| crystal | space group | case | theory | remark | Si-29 contact hyperfine constant [MHz] | anisotropic ²⁹Si hyperfine constant b (A∥ = a + 2b) [MHz] |
|---|---|---|---|---|---|---|
| zinc-blende SiC | - | point defect Siᵢ, 3C polytype, charge +3, spin 1/2, about C3v symmetry, nucleus: Si with 4 C at 1.81 to 2.01 Å and 1 Si at 2.40 Å, 2.4 Å from the atom with the most spin, mean of 3 alike | DD-PBE0 on HSE06 geometries | the cell is far too small for this state; the isotropic part lacks core polarization | -5.44 | -2.75 |
| alpha-quartz SiO₂ | P3₂21, no. 154 | (S_O + Oᵢ) complex, charge -1, spin 1/2, about C1 symmetry, nucleus: Si with 4 O at 1.64 to 1.77 Å and 1 S at 2.09 Å, 2.09 Å from the atom with the most spin | r2SCAN on HSE06 geometries | this charge is never the stable one; the isotropic part lacks core polarization | 13.4 | -0.87 |
| Si | - | (In_Si + S_Si) complex, charge 0, spin 1/2, about C3v symmetry, nucleus: Si with 4 Si at 2.35 to 2.36 Å, 5.86 Å from the atom with the most spin, mean of 3 alike | DFT-HSE06 | probably depends on the cell's size; the isotropic part lacks core polarization | -16.4 | -0.29 |
| zinc-blende Si₀.₅Ge₀.₅ | - | point defect Mn_Si, an ordered alloy, charge +1, spin 1, about Td symmetry, nucleus: Si with 4 Ge at 2.39 to 2.41 Å, 3.94 Å from the atom with the most spin, mean of 12 alike | DD-PBE0 on HSE06 geometries | may be spin-contaminated; the isotropic part lacks core polarization | -7.36 | 0.63 |
| β-Si₃N₄ | - | point defect Os_Si, charge -1, spin 1/2, about Cs symmetry, nucleus: Si with 4 N at 1.66 to 1.75 Å, 3.09 Å from the atom with the most spin, mean of 2 alike | r2SCAN on HSE06 geometries | the isotropic part lacks core polarization | -37.0 | -1.88 |
| hafnon (HfSiO₄) | - | (La_Hf + V_O) complex, charge -2, spin 1/2, about Cs symmetry, nucleus: Si with 3 O at 1.70 to 1.72 Å, 2.99 Å from the atom with the most spin | DD-PBE0 on HSE06 geometries | the isotropic part lacks core polarization | -80.9 | -12.1 |
| alpha-Al2O3 | R-3c | Cl on O's site next to Si on Al's site, charge +1, spin 1/2, about C1 symmetry, nucleus: Si with 3 O at 1.68 to 1.73 Å and 1 Cl at 2.38 Å, part of the defect and with the most spin | PBEsol on HSE06 geometries | this charge is never the stable one; the isotropic part lacks core polarization | -2151 | -43.2 |
| Si2N2O | Cmc21 | Al on Si's site next to O on N's site, charge -1, spin 1/2, about C1 symmetry, nucleus: Si with 1 O at 1.62 Å and 2 N at 1.74 to 1.75 Å, with the most spin | r2SCAN on HSE06 geometries | this charge is never the stable one; the isotropic part lacks core polarization | -934 | -58.7 |